Within PBEsol, CdZnSSe (space group Pmm2) (+1.2% uniaxial strain along [010]) is found to have a volume per atom of 23.6 A^3/atom.